Compound  Functional  Remark  Result
Pt (001) on a Mg2SiO4 (100) (olivine type) substrate  r2SCAN+rVV10  -  spacing 2.08 Å
P-3m1 TiSe2(0001) on R-3m CdCl2(0001)  r2SCAN+rVV10  this method failed a lab check: work of separation  work of separation 0.213 J/m²